Simulation summary

1. 4H-SiC (P63mc), Al on Si's site next to Cl on C's site, 4H polytype, charge -1, spin 1/2, on the hexagonal site of C and the quasi-cubic site of Si, about C1 symmetry, nucleus: Si with 4 C at 1.88 to 1.90 Å, 2.65 Å from the atom with the most spin: r2SCAN on HSE06 geometries local spin population from Voronoi analysis 0.055 electrons
2. ferroelectric orthorhombic HfO$_2$, (Zr$_\text{Hf}$ + v$_\text{O}$) complex, charge -1, spin 1/2, on the O site with 4 Hf at a mean 2.18 Å, about C1 symmetry, nucleus: Zr with 6 O at 2.10 to 2.42 Å, part of the defect and with the most spin: r2SCAN on HSE06 geometries (remark: the electron may be partly the host's own) local spin population from Voronoi analysis 0.360 electrons
3. wurtzite AlN (P63mc), Hf on Al's site next to interstitial H, charge +1, spin 1/2, about Cs symmetry, nucleus: Al with 4 N at 1.88 to 1.90 Å, 3.91 Å from the atom with the most spin, mean of 2 alike: DD-PBE0 on HSE06 geometries (remark: this charge is never the stable one) local spin population from Voronoi analysis 0.013 electrons
4. low quartz (SiO$_2$), (Al$_\text{Si}$ + K$_\text{i}$) complex, charge +1, spin 1/2, about C1 symmetry, nucleus: Si with 4 O at 1.60 to 1.63 Å, 3.47 Å from the atom with the most spin: DD-PBE0 on HSE06 geometries (remark: HSE06, which gave the structure, may spread the hole too far) local spin population from Voronoi analysis -0.001 electrons
5. hexagonal La2O3 (P-3m1), Ni on La's site, charge -1, spin 1, about C3v symmetry, nucleus: La with 7 O at 2.35 to 2.82 Å, 5.38 Å from the atom with the most spin: DFT-HSE06 local spin population from Voronoi analysis 0.002 electrons
6. HfZrO4 (Pc), Mn on Hf's site, polar orthorhombic phase, Hf and Zr in alternate (001) planes, charge -1, spin 2, about C1 symmetry, nucleus: Hf with 7 O at 2.04 to 2.28 Å, 3.69 Å from the atom with the most spin, mean of 2 alike: DD-PBE0 on HSE06 geometries local spin population from Voronoi analysis 0.003 electrons
7. monoclinic ZrO$_2$, Co$_\text{Zr}$ defect, charge +1, spin 2, about C1 symmetry, nucleus: Zr with 7 O at 2.04 to 2.28 Å, 3.15 Å from the atom with the most spin: PBEsol on HSE06 geometries (remark: a lower, rearranged state exists; the ground state is unsure; another electronic state than HSE06's) local spin population from Voronoi analysis 0.002 electrons
8. zincblende GaAs, Na$_\text{Ga}$ defect, charge -1, spin 1/2, about C3v symmetry, nucleus: Ga with 4 As at 2.45 to 2.46 Å, 4.2 Å from the atom with the most spin, mean of 3 alike: DFT-HSE06 local spin population from Voronoi analysis -0.002 electrons, PAW-sphere s spin population of the atom -0.001 electrons, atomic p spin population ρ$_p$ (PAW sphere) -0.002 electrons, d-orbital spin population in the atom's PAW sphere 0.001 electrons
9. alpha-Ge, Au$_\text{Ge}$ defect, at the measured lattice, charge -2, spin 1/2, about Cs symmetry, nucleus: Ge with 4 Ge at 2.45 to 2.46 Å, 6.03 Å from the atom with the most spin, mean of 2 alike: PBEsol on HSE06 geometries (remark: not a gapped ground state in this method; sensitive to the k-mesh) local spin population from Voronoi analysis 0.027 electrons
10. θ-Al$_2$O$_3$, Hf$_\text{Al}$ defect, charge 0, spin 1/2, on the Al site with 6 O at a mean 1.93 Å, about Cs symmetry, nucleus: Hf with 6 O at 2.04 to 2.25 Å, part of the defect and with the most spin: PBEsol on HSE06 geometries local spin population from Voronoi analysis 0.365 electrons
11. diamond cubic Si (Fd$\bar{3}$m), (N$_\text{Si}$ + S$_\text{Si}$) complex, charge 0, spin 1/2, about C3v symmetry, nucleus: Si with 4 Si at 2.35 to 2.36 Å, 3.84 Å from the atom with the most spin, mean of 3 alike: r2SCAN on HSE06 geometries (remark: the cell is far too small for this state; sensitive to the k-mesh) local spin population from Voronoi analysis 0.007 electrons